monoclinic Ba₆Sr₂Ca (space group P2₁/m); r2SCAN meta-GGA; 44 component of the elastic stiffness tensor in Voigt notation 6.1 GPa; 55 component of the elastic stiffness tensor in Voigt notation 5.9 GPa; 66 component of the elastic stiffness tensor in Voigt notation 6.2 GPa; 15 component of the elastic stiffness tensor in Voigt notation 0.1 GPa; 25 component of the elastic stiffness tensor in Voigt notation 0.1 GPa; 35 component of the elastic stiffness tensor in Voigt notation 0.1 GPa